Simulation summary

* Ba2 In1 Li6 [P-3m1], +3% [0001] uniaxial strain, lateral dimensions fixed: r²SCAN (remark: doubtful: the k-mesh, or the interpolation on it, may be too coarse) average nearest-neighbor distance 3.186 Å, minimum distance from Li to its nearest neighbors 3.061 Å